Computed values

We ran ωB97M-V//r2SCAN+rVV10 on TaCl₅ on the fluorinated rutile TiO₂(110) surface carrying 5.2 terminal and 5.2 bridging F atoms per nm² (coverage 0.87 per nm², intact) (remark: not checked against measurements; depends on the slab's thickness; the surface is metastable, as it has a lower form) and found that its adsorption energy (negative if bound) is -0.77 eV.
We ran rev-vdW-DF2//r2SCAN+rVV10 on aniline adsorbed on amorphous Ta2O5 with 4.7 OH per nm² (coverage 0.79 per nm², intact) (remark: not checked against measurements; one small patch, and a learned potential made the glass; the surface is metastable, as it has a lower form) and found that its adsorption energy (negative if bound) is -1.16 eV.
We ran optB88-vdW//rev-vdW-DF2 on SiH₄ adsorbed on the Si-terminated TaSi₂(101̄2) surface precovered with 11.8 Si atoms/nm² (1.53 nm² cell) (remark: the same calculation in rev-vdW-DF2 missed its lab check on clean surfaces) and found that its adsorption energy (negative if bound) is -0.38 eV.
We ran r2SCAN+rVV10//rev-vdW-DF2 on SiHCl₃* on Ni/Si-terminated NiSi(111) precovered with 7.8 Ni*/nm² (1.16 nm² cell) (remark: the same calculation in rev-vdW-DF2 missed its lab check on clean surfaces; an adsorbed state may be short-lived; it may split as it lands) and found that its adsorption energy (negative if bound) is -1.92 eV.
We ran r2SCAN+rVV10//rev-vdW-DF2 on atomic I adsorbed on Si-terminated C54-TiSi2(111) precovered with 3.7 N(CH3)2 per nm² (1.36 nm² cell) (remark: the same calculation in rev-vdW-DF2 missed its lab check on clean surfaces) and found that its adsorption energy (negative if bound) is -2.33 eV and its change in adsorption energy from the clean surface (positive if weaker) is 0.13 eV.
When HI(ads) on PF₃-precovered Rh(111) with a PF₃ areal density of 3.0 × 10^14 cm⁻² (1.01 nm² cell) is calculated with optB88-vdW//rev-vdW-DF2 (remark: the same calculation in rev-vdW-DF2 missed its lab check on clean surfaces), the adsorption energy (negative if bound) is -0.89 eV.
We ran rev-vdW-DF2 on atomic I adsorbed on Ru(0001) precovered with 1.9 chd per nm² (1.59 nm² cell, chd: 1,3-cyclohexadiene) (remark: this method missed its lab check on clean surfaces) and found that its adsorption energy (negative if bound) is -3.58 eV.
When Mo((CH3)3CN)2(N(CH3)2)2 adsorbed on Mo(321) precovered with 5.4 CO per nm² (1.67 nm² cell) is calculated with RPBE//rev-vdW-DF2 (remark: the same calculation in rev-vdW-DF2 missed its lab check on clean surfaces), the adsorption energy (negative if bound) is 1.48 eV.
When Sn(NMe2)4 adsorbed on bare Ni(111) (coverage 1.20 per nm², intact) is calculated with r2SCAN+rVV10 (remark: this method missed its lab check), the adsorption energy (negative if bound) is -3.54 eV.
We ran HSE06-D3//r2SCAN+rVV10 on Ta(NMe2)5 adsorbed on hydroxylated bixbyite In2O3(111), with 3.4 bridging OH per nm² (coverage 0.56 per nm², intact) (remark: not checked against measurements; the gap nearly closes, so it's sensitive to the cell and method; a bond of the surface opens) and found that its adsorption energy (negative if bound) is -1.52 eV.
We ran r2SCAN+rVV10 on O₂ adsorbed on α-cristobalite SiO₂(101) with 4.9 NH₂ per nm² (coverage 0.61 per nm², intact) (remark: not checked against measurements; the surface is metastable, as it has a lower form) and found that its adsorption energy (negative if bound) is -0.17 eV.
We ran RPBE-D3//r2SCAN+rVV10 on GaMe3 adsorbed on bare Si(111), with adatoms and rest atoms (2×2) (coverage 0.65 per nm², intact) (remark: the same calculation in r2SCAN+rVV10 missed its lab check; at best metastable, as a reacted form is lower in r2SCAN+rVV10) and found that its adsorption energy (negative if bound) is -0.79 eV.
We ran rev-vdW-DF2//r2SCAN+rVV10 on pyridine adsorbed on AlN(10-10), with one NH2 on each top Al and one H on each top N (coverage 1.08 per nm², intact) (remark: not checked against measurements) and found that its adsorption energy (negative if bound) is -0.40 eV.
When Al(C₂H₅)₂I adsorbate on Al/Cu-terminated η2-CuAl(001) slab (axes b < c < a) is calculated with r2SCAN+rVV10//rev-vdW-DF2 (remark: the same calculation in rev-vdW-DF2 missed its lab check), the adsorption energy (negative if bound) is -2.06 eV and the formation energy (against Al(s), CH4(g), HI(g) and H2(g)) is 0.04 eV.
When adsorbed SiHCl₃ on the silicon-terminated (111) surface of NiSi₂ already bearing 7.8 CO per square nanometer (1.15 nm² cell) is calculated with optB88-vdW//rev-vdW-DF2 (remark: the same calculation in rev-vdW-DF2 missed its lab check on clean surfaces; the surface itself rearranges; the layer rearranges into a lower form than its reference; the layer is metastable), the adsorption energy (negative if bound) is -0.59 eV and the change in adsorption energy from the clean surface (positive if weaker) is -0.08 eV.
When MoBr₄ adsorbed on the silicon-terminated (112) face of tetragonal MoSi₂ already carrying 16.9 silicon adatoms per square nanometer (1.24 nm² cell) is calculated with r2SCAN+rVV10//rev-vdW-DF2 (remark: the same calculation in rev-vdW-DF2 missed its lab check on clean surfaces; the surface itself rearranges; the layer rearranges into a lower form than its reference; an adsorbed state may be short-lived; the layer has a lower arrangement that the search missed), the adsorption energy (negative if bound) is -3.18 eV.
When SiMe3(NHSiMe3) adsorbed on GaN(0001), with NH2 on three in four of the top Ga atoms and NH3 on the rest (coverage 0.95 per nm², intact) is calculated with ωB97M-V//r2SCAN+rVV10 (remark: not checked against measurements; the slab has an unscreened polarization field), the adsorption energy (negative if bound) is -0.66 eV.
We ran rev-vdW-DF2 on atomic Cl on CoSi₂(111), Si termination, precovered by 9.9 Cl per nm² (1.12 nm² cell) (remark: this method missed its lab check on clean surfaces; the surface itself rearranges; the layer rearranges into a lower form than its reference; the layer has a lower arrangement that the search missed; may include a further rebuilding of the surface) and found that its adsorption energy (negative if bound) is -2.54 eV.
When B₂H₆ on hydroxylated wurtzite-phase ZnO(0001) carrying 5.6 μ-OH groups per nm² (coverage 0.92 per nm², intact) is calculated with HSE06-D3//r2SCAN+rVV10 (remark: not checked against measurements; the slab has an unscreened polarization field; at best metastable, as a reacted form is lower in r2SCAN+rVV10), the adsorption energy (negative if bound) is -0.40 eV.
When SiMe4 adsorbed on a free monolayer of WSe2 (coverage 0.66 per nm², intact) is calculated with ωB97M-V//r2SCAN+rVV10 (remark: not checked against measurements), the adsorption energy (negative if bound) is -0.43 eV.
When GaMe3 adsorbed on bare Ge(111), with adatoms and rest atoms (2×2) (coverage 0.60 per nm², intact) is calculated with ωB97M-V//r2SCAN+rVV10 (remark: the same calculation in r2SCAN+rVV10 missed its lab check; at best metastable, as a reacted form is lower in r2SCAN+rVV10), the adsorption energy (negative if bound) is -0.83 eV.
We ran optB88-vdW//rev-vdW-DF2 on Al(CH₃)₂Cl* on Al/Rh-terminated RhAl(110) precovered with 15.8 Al*/nm² (1.01 nm² cell) (remark: the same calculation in rev-vdW-DF2 missed its lab check on clean surfaces) and found that its adsorption energy (negative if bound) is -1.41 eV and its change in adsorption energy from the clean surface (positive if weaker) is 0.16 eV.
We ran r2SCAN+rVV10//rev-vdW-DF2 on NiCl₂* on Al/Ni-terminated NiAl(110) precovered with 7.5 Cl*/nm² (0.94 nm² cell) (remark: the same calculation in rev-vdW-DF2 missed its lab check on clean surfaces; an adsorbed state may be short-lived) and found that its adsorption energy (negative if bound) is -1.97 eV and its change in adsorption energy from the clean surface (positive if weaker) is 0.79 eV.
When RuCl₂(CO)₃ adsorption on the Ru/Si-terminated CsCl-type RuSi(110) surface bearing 5.1 Cl per nm² (0.97 nm² cell) is calculated with RPBE//rev-vdW-DF2 (remark: the same calculation in rev-vdW-DF2 missed its lab check on clean surfaces; the surface itself rearranges; an adsorbed state may be short-lived), the adsorption energy (negative if bound) is 0.57 eV and the change in adsorption energy from the clean surface (positive if weaker) is 1.75 eV.
We ran optB88-vdW//rev-vdW-DF2 on H2 adsorbed on Ir(111) precovered with 2.5 hfac per nm² (1.61 nm² cell, hfac: hexafluoroacetylacetonate) (remark: the same calculation in rev-vdW-DF2 missed its lab check on clean surfaces; an adsorbed state may be short-lived; only a state on top of the layer, and a chemisorbed one may have been missed; it may split as it lands) and found that its adsorption energy (negative if bound) is -0.07 eV.
When HNMe2 adsorbed on fluorinated α-Al2O3(1-102), with 8.2 terminal F and 8.2 bridging F per nm² (coverage 0.82 per nm², intact) is calculated with r2SCAN+rVV10 (remark: not checked against measurements; the surface is metastable, as it has a lower form; a bond of the surface opens), the adsorption energy (negative if bound) is -2.29 eV.
We ran rev-vdW-DF2 on IrF₆* on Al/Ir-terminated IrAl(110) precovered with 3.9 Al*/nm² (1.02 nm² cell) (remark: this method missed its lab check on clean surfaces; an adsorbed state may be short-lived; it may split as it lands) and found that its adsorption energy (negative if bound) is -7.78 eV.
We ran optB88-vdW//rev-vdW-DF2 on SiCl4 adsorbed on Si-terminated NbSi2(10-12) precovered with 3.3 N(CH3)2 per nm² (1.53 nm² cell) (remark: the same calculation in rev-vdW-DF2 missed its lab check on clean surfaces; the search may have missed a lower arrangement of the layer) and found that its adsorption energy (negative if bound) is -0.63 eV and its change in adsorption energy from the clean surface (positive if weaker) is -0.11 eV.
We ran HSE06-D3//r2SCAN+rVV10 on B2H6 adsorbed on bare rutile SnO2(110) (coverage 0.78 per nm², intact) (remark: not checked against measurements; depends on the slab's thickness; at best metastable, as a reacted form is lower in r2SCAN+rVV10) and found that its adsorption energy (negative if bound) is -0.83 eV.
When Ti(NMe2)4 adsorbed on bare Ta(110) (coverage 0.81 per nm², intact) is calculated with rev-vdW-DF2 (remark: the same calculation in r2SCAN+rVV10 missed its lab check), the adsorption energy (negative if bound) is -2.79 eV.
We ran r2SCAN+rVV10 on HNMe2 adsorbed on GaAs(100)-(2×2), ending in As dimers with one H each (coverage 0.78 per nm², intact) (remark: not checked against measurements) and found that its adsorption energy (negative if bound) is -0.54 eV.
We ran optB88-vdW//rev-vdW-DF2 on adsorbed SiH₃N(CH₃)₂ on the silicon-terminated (110) surface of Mo₃Si already bearing 3.7 PF₃ per square nanometer (1.35 nm² cell) (remark: the same calculation in rev-vdW-DF2 missed its lab check on clean surfaces; the layer rearranges into a higher form than its reference, and a lower one may exist) and found that its adsorption energy (negative if bound) is -1.33 eV and its change in adsorption energy from the clean surface (positive if weaker) is 0.77 eV.